formula, symmetry, method, lowest optical phonon at the zone centre (negative if imaginary) [cm⁻¹]
ZnCdSe₂, R3m, PBE, 42.89